Calculated properties

According to DFT-r2SCAN, the (100) surface of Ca4FeO5 (space group #87) (14.7 Å film) has a conduction band minimum below the vacuum level of 0.97 eV.

At the TM level, the (110) surface of YTaN2O (space group Pnma) (9.2 Å film) shows a conduction band minimum below the vacuum level of 3.41 eV.

At the DFT-HSE06 level, the (11-20) surface of RbLiHgF6 (space group #149) (5.4 Å film) shows a conduction band minimum below the vacuum level of 7.20 eV.

At the DFT-HSE06 level, a (10-10)-oriented slab of Rb2AgRhCl6 (about 12 Å thick (on the ordered crystal's own axes), with Cs for the outermost Rb) shows a conduction band minimum below the vacuum level of 2.76 eV.

At the vdW-DF3-opt2 level, the (001) surface of SrCa2Te3 (space group Immm) (20.4 Å film) shows a conduction band minimum below the vacuum level of 3.37 eV.

According to DFT-r2SCAN, the (010) surface of monoclinic wolframite-type CuWO4 (space group #13) (16.6 Å film) (remark: not the ground state) has a conduction band minimum below the vacuum level of 7.29 eV.

According to DFT (LDA), the (010) surface of MgZn2Se2Te (space group #8) (4.2 Å film) has a conduction band minimum below the vacuum level of 3.55 eV.

At the rev-vdW-DF2 level, the (010) surface of LuBiO4 (space group #13) (10.8 Å film) (remark: doubtful: the cells may differ in a second way, such as a distortion that only some of them made, so their differences needn't come from the stated change) shows a conduction band minimum below the vacuum level of 6.26 eV.

At the DFT-r2SCAN level, a (010)-oriented slab of ScBiS2 (about 7 Å thick ({11-20} on the underlying hexagonal axes)) shows a conduction band minimum below the vacuum level of 3.95 eV.

According to HSEsol, the (100) surface of α-V2O5 (space group Pmmn) (7.1 Å film) has a conduction band minimum below the vacuum level of 5.36 eV. Experimentally, V2O5 (Pmmn) has an electron affinity of 6.46 eV.

According to DFT-HSE06, the (100) surface of Cs2AuBr7 (space group #139) (4.0 Å film) has a conduction band minimum below the vacuum level of 4.77 eV.

At the DFT-HSE06 level, the (001) surface of InGa2AlO6 (space group #15) (10.4 Å film) shows a conduction band minimum below the vacuum level of 4.45 eV.

At the optB88-vdW level, the (11-20) surface of TlCdCrCl6 (space group #149) (9.7 Å film) shows a conduction band minimum below the vacuum level of 5.69 eV.

According to DFT-HSE06, a 2D form of Hf3ZrSeTe7 has a conduction band minimum below the vacuum level of 4.72 eV.

At the DFT-PBEsol level, the (100) surface of ScIn3GaN5 (space group Imm2) (3.4 Å film) (remark: doubtful: the cells may differ in a second way, such as a distortion that only some of them made, so their differences needn't come from the stated change) shows a conduction band minimum below the vacuum level of 3.81 eV.

At the r2SCAN+D3(BJ) level, a sheet of SnPtSSe3 (space group Cm) (2 layers) (remark: doubtful) shows a conduction band minimum below the vacuum level of 5.09 eV.

At the DFT (LDA) level, the (10-10) surface of K2Mg2Si2O7 (space group #162) (8.8 Å film) shows a conduction band minimum below the vacuum level of 0.43 eV.

According to rVV10, a 2D form of SnAu2F8 (space group #2) (1 layer) has a conduction band minimum below the vacuum level of 7.51 eV.

According to DFT-HSE06, a 2D form of Bi2Se2Te (remark: doubtful) has a conduction band minimum below the vacuum level of 4.42 eV.

At the DFT-HSE06 level, a (001)-oriented slab of BaCaSn (about 10 Å thick, with Sr for the outermost Ba) shows a conduction band minimum below the vacuum level of 2.21 eV.

At the DFT-HSE06 level, the (100) surface of Y3Sc2InN6 (space group #12) (5.0 Å film) shows a conduction band minimum below the vacuum level of 2.89 eV.

At the r2SCAN+SOC level, the (001) surface of Cs2HgBr (space group Cmcm) (5.2 Å film) shows a conduction band minimum below the vacuum level of 1.71 eV.

According to DFT (LDA), the (010) surface of BiGaSe3 (space group #11) (11.7 Å film) has a conduction band minimum below the vacuum level of 4.27 eV.

According to r2SCAN+rVV10, a 2D form of PtSe2 (space group #166) (3 layers) has a conduction band minimum below the vacuum level of 4.64 eV.

According to DFT-PBEsol, the (101) surface of Tl2SeI4 (space group #139) (17.6 Å film) has a conduction band minimum below the vacuum level of 4.10 eV.

At the DFT-r2SCAN level, the (11-20) surface of Ta2TiSiC4 (space group P3m1) (4.9 Å film) shows a conduction band minimum below the vacuum level of 4.01 eV.

According to DFT-HSE06, the (010) surface of AgTl2CrCl6 (space group #12) (6.9 Å film) has a conduction band minimum below the vacuum level of 4.62 eV.

At the DFT (LDA) level, the (111) surface of antifluorite Mg2Si (14.6 Å film) shows a conduction band minimum below the vacuum level of 3.09 eV.

According to DFT-HSE06, the (100) surface of MgHg2S3 (space group #36) (12.3 Å film) has a conduction band minimum below the vacuum level of 4.27 eV.

At the DFT-r2SCAN level, the (110) surface of RbCl2F (space group #123) (8.4 Å film) shows a conduction band minimum below the vacuum level of 3.69 eV.

At the DFT-HSE06 level, a (001)-oriented slab of Pb2RuBiO6 (about 8 Å thick (on the ordered crystal's own axes), with Sn for the outermost Pb) (remark: doubtful) shows a conduction band minimum below the vacuum level of 4.58 eV.

At the DFT (LDA) level, a neutral Zr vacancy in a sheet of ZrSHBr (48-atom cell) (remark: doubtful) shows a conduction band minimum below the vacuum level of 5.11 eV.